First-principles data

When the Ag-Pt-Cu-Al compound AgPtCuAl₅ in Cmcm, #63 is calculated with r2SCAN, the ρ_calc is 6.939 g cm⁻³, the mean nearest-neighbour distance is 2.696 Å, the cell length a is 5.602 Å, the cell parameter along the b axis is 15.24 Å, the c lattice constant is 5.622 Å and the average distance from Ag to its 12 nearest neighbors is 2.766 Å.

When yttrium monosilicide in Cmcm, #63 is calculated with r2SCAN, the ρ_calc is 4.453 g cm⁻³, the mean nearest-neighbour distance is 2.710 Å, the cell length a is 4.309 Å, the cell parameter along the b axis is 12.80 Å, the c lattice constant is 6.325 Å and the average distance from Y to its 6 nearest neighbors is 2.994 Å. Experimentally, YSi (BCr type, Cmcm) has a density of 4.54 g/cm³.

When La5AsP3Sb in Cm is calculated with PBEsol, the ρ_calc is 5.769 g cm⁻³, the mean nearest-neighbour distance is 2.996 Å, the cell length a is 14.29 Å, the cell parameter along the b axis is 4.299 Å, the c lattice constant is 10.61 Å and the β (conventional cell) is 119.6 °.

We ran r2SCAN on vanadium iron sulfide (VFe₂S₄) in Cm, #8 (remark: doubtful: a missing or small moment may come from starting with too little spin, or none) and found that its ρ_calc is 4.974 g cm⁻³, its mean nearest-neighbour distance is 2.244 Å, its cell length a is 11.74 Å, its cell parameter along the b axis is 3.240 Å, its c lattice constant is 5.645 Å and its β (conventional cell) is 115.3 °.